Calculated properties

O substituting for N (site 1 of 5) in YSc2In2N5 (Imm2) (1 in 15) was studied in MACE-MPA-0 (machine-learned potential), where its substitution energy equals -3.32 eV.

Within EAM (force field), FePd2Ni4 (C2/m) is found to have a lowest optical phonon at the zone centre (negative if imaginary) of 90.38 cm⁻¹.

Within WC, the (100) CrTiO4 surface (Pmn2_1) (7.3 Å film) (remark: doubtful: it includes the strain energy of another functional's geometry) is found to have a surface energy of 1.37 J/m2.

the (001) PdPtGeSi surface (P2_1/m) (6.1 Å film) was studied in PBEsol, where its work function equals 4.48 eV.

Within PBE+D3, the (11-20) surface of LaLuO3 (P3m1) (3.8 Å film) is found to have an electron affinity of 1.54 eV.

Within PBEsol, BVS4 (I-4) is found to have a calculated band gap of 0.52 eV.

Measurements on the (111) surface of Au (Fm-3m) find a work function of 5.31 eV (fcc, (111) face). The (111) surface of Au (Fm-3m) (21.2 Å film) was studied in r2SCAN, where its work function equals 5.17 eV.

Within PET-MAD-S 1.6 (machine-learned potential), Ga2In5Al3As4Sb6 (Pm) is found to have a bulk modulus of 51 GPa.